Computed values

formula & symmetry & measured & method & result \\
\hline
Na$_{3}$LiSn$_{2}$O$_{6}$ & C2/m, no. 12 & - & r2SCAN shifted to the HSE06 gap & n$_{∞}$ 1.77; electronic dielectric constant 3.15; index of refraction at 589 nm 1.80; double refraction at long wavelengths 0.041; Δn at 589 nm 0.044; V-number 38 \\
low cordierite Mg$_{2}$Al$_{4}$Si$_{5}$O$_{18}$ & - & refractive index 1.54 (cordierite, approximate mean index), size of the birefringence 0.008 (cordierite, at 589 nm) & r2SCAN shifted to the HSE06 gap & n$_{∞}$ 1.50; electronic dielectric constant 2.26; index of refraction at 589 nm 1.51; double refraction at long wavelengths 0.011; Δn at 589 nm 0.011; V-number 81 \\
SrLa$_{2}$ZrO$_{6}$ & R3, no. 146 & - & r2SCAN shifted to the HSE06 gap & n$_{∞}$ 1.96; electronic dielectric constant 3.85; index of refraction at 589 nm 2.00; double refraction at long wavelengths 0.041; Δn at 589 nm 0.043; V-number 39 \\
Ba3BeZr6Cl18 & R-3c & - & r2SCAN+rVV10 shifted to the HSE06 gap & n$_{∞}$ 2.30; electronic dielectric constant 5.28; index of refraction at 589 nm 2.42; double refraction at long wavelengths 0.034; Δn at 589 nm 0.027; direct absorption edge (α = 1 μm⁻¹) 1.73 eV \\
KCoC$_{4}$O$_{4}$ & C2/c, no. 15 & - & r2SCAN shifted to the HSE06 gap & n$_{∞}$ 1.77; electronic dielectric constant 3.14; index of refraction at 589 nm 1.83; double refraction at long wavelengths 0.084; Δn at 589 nm 0.095; V-number 19 \\
Na3EuF7 & Cm & - & r2SCAN shifted to the HSE06 gap & n$_{∞}$ 1.86; electronic dielectric constant 3.47; index of refraction at 589 nm 1.16; double refraction at long wavelengths 0.321; Δn at 589 nm 0.218; direct absorption edge (α = 1 μm⁻¹) 1.38 eV \\
LuTa$_{3}$O$_{9}$ & Pnma, no. 62 & - & r2SCAN shifted to the HSE06 gap & n$_{∞}$ 2.18; electronic dielectric constant 4.77; index of refraction at 589 nm 2.24; double refraction at long wavelengths 0.070; Δn at 589 nm 0.081; V-number 32 \\
SrLaTiO4 & Aem2 & - & r2SCAN+U shifted to the HSE06 gap & n$_{∞}$ 2.26; electronic dielectric constant 5.10; index of refraction at 589 nm 2.19; double refraction at long wavelengths 0.238; Δn at 589 nm 0.926; direct absorption edge (α = 1 μm⁻¹) 1.86 eV \\
AmCm(PO$_{4}$)$_{2}$ & I$\bar{4}$m2, no. 119 & - & r2SCAN shifted to the HSE06 gap & n$_{∞}$ 1.75; electronic dielectric constant 3.07; index of refraction at 589 nm 1.77; double refraction at long wavelengths 0.066; Δn at 589 nm 0.069; V-number 59 \\
Y$_{2}$TiVO$_{6}$ & P2$_{1}$/c, no. 14 & - & r2SCAN+U shifted to the HSE06 gap & n$_{∞}$ 2.40; electronic dielectric constant 5.75; index of refraction at 589 nm 3.37; double refraction at long wavelengths 0.159; Δn at 589 nm 0.427; direct absorption edge (α = 1 μm⁻¹) 1.77 eV \\
barite-type CaSO$_{4}$ & Pnma, no. 62 & CaSO4 (Cmcm): refractive index 1.57 (anhydrous); CaSO4 (anhydrite, Cmcm): electronic permittivity 2.5 (polycrystal, optical frequencies), size of the birefringence 0.044 (at 589 nm, gamma minus alpha) & r2SCAN shifted to the HSE06 gap & n$_{∞}$ 1.67; electronic dielectric constant 2.77; index of refraction at 589 nm 1.68; double refraction at long wavelengths 0.023; Δn at 589 nm 0.024; V-number 79 \\
Tl2HfI5Cl & I4mm & - & r2SCAN+rVV10 shifted to the HSE06 gap & n$_{∞}$ 2.29; electronic dielectric constant 5.25; index of refraction at 589 nm 2.46; double refraction at long wavelengths 0.009; Δn at 589 nm 0.000; direct absorption edge (α = 1 μm⁻¹) 2.90 eV \\
BiCd$_{2}$InO$_{6}$ & R3, no. 146 & - & r2SCAN shifted to the HSE06 gap & n$_{∞}$ 2.20; electronic dielectric constant 4.82; index of refraction at 589 nm 2.41; double refraction at long wavelengths 0.048; Δn at 589 nm 0.005; direct absorption edge (α = 1 μm⁻¹) 2.20 eV \\
Ag$_{2}$ZnPdF$_{6}$ & P2$_{1}$/c, no. 14 & - & r2SCAN shifted to the HSE06 gap & n$_{∞}$ 1.81; electronic dielectric constant 3.27; index of refraction at 589 nm 1.87; double refraction at long wavelengths 0.066; Δn at 589 nm 0.091; V-number 16 \\
Ca$_{2}$MgBi$_{2}$ & Ibam, no. 72 & - & r2SCAN shifted to the HSE06 gap + spin-orbit coupling & n$_{∞}$ 3.32; electronic dielectric constant 11.0; index of refraction at 589 nm 4.22; double refraction at long wavelengths 0.103; Δn at 589 nm 0.389; direct absorption edge (α = 1 μm⁻¹) 1.18 eV \\
C$_{20}$H$_{22}$CdN$_{8}$O$_{6}$ & P$\bar{1}$, no. 2 & - & r2SCAN+rVV10 shifted to the HSE06 gap & n$_{∞}$ 1.87; electronic dielectric constant 3.50; index of refraction at 589 nm 2.03; double refraction at long wavelengths 0.680; Δn at 589 nm 1.006; direct absorption edge (α = 1 μm⁻¹) 2.91 eV \\
Ag$_{2}$CuCoF$_{6}$ & P2$_{1}$/c, no. 14 & - & r2SCAN+U shifted to the HSE06 gap & n$_{∞}$ 1.67; electronic dielectric constant 2.78; index of refraction at 589 nm 1.70; double refraction at long wavelengths 0.041; Δn at 589 nm 0.046; V-number 31 \\
KMn$_{2}$PdBr$_{8}$ & P$\bar{1}$, no. 2 & - & r2SCAN+U+rVV10 shifted to the HSE06 gap & n$_{∞}$ 2.35; electronic dielectric constant 5.52; index of refraction at 589 nm 2.16; double refraction at long wavelengths 0.159; Δn at 589 nm 0.467; direct absorption edge (α = 1 μm⁻¹) 1.38 eV \\
C$_{28}$H$_{24}$N$_{2}$O$_{2}$S & C2, no. 5 & - & r2SCAN+rVV10 shifted to the HSE06 gap & n$_{∞}$ 1.79; electronic dielectric constant 3.21; index of refraction at 589 nm 1.84; double refraction at long wavelengths 0.075; Δn at 589 nm 0.080; V-number 24 \\
C$_{13}$H$_{23}$BN$_{2}$ & P2$_{1}$, no. 4 & - & r2SCAN+rVV10 shifted to the HSE06 gap & n$_{∞}$ 1.69; electronic dielectric constant 2.86; index of refraction at 589 nm 1.71; double refraction at long wavelengths 0.108; Δn at 589 nm 0.120; V-number 44 \\
KC$_{4}$O$_{3}$SF$_{9}$ & P$\bar{1}$, no. 2 & - & r2SCAN+rVV10 shifted to the HSE06 gap & n$_{∞}$ 1.48; electronic dielectric constant 2.18; index of refraction at 589 nm 1.48; double refraction at long wavelengths 0.034; Δn at 589 nm 0.033; V-number 89 \\
HgZnTe$_{2}$ & R3m, no. 160 & - & r2SCAN shifted to the HSE06 gap + spin-orbit coupling & n$_{∞}$ 3.18; electronic dielectric constant 10.1; index of refraction at 589 nm 3.50; double refraction at long wavelengths 0.040; Δn at 589 nm 0.145; direct absorption edge (α = 1 μm⁻¹) 0.59 eV \\
Ca$_{3}$TeO$_{6}$ & R$\bar{3}$, no. 148 & - & r2SCAN shifted to the HSE06 gap & n$_{∞}$ 1.81; electronic dielectric constant 3.26; index of refraction at 589 nm 1.83; double refraction at long wavelengths 0.011; Δn at 589 nm 0.011; V-number 50 \\
Na3US4 & P2/c & - & r2SCAN shifted to the HSE06 gap & n$_{∞}$ 2.21; electronic dielectric constant 4.87; index of refraction at 589 nm 2.35; double refraction at long wavelengths 0.138; Δn at 589 nm 0.182; direct absorption edge (α = 1 μm⁻¹) 3.02 eV \\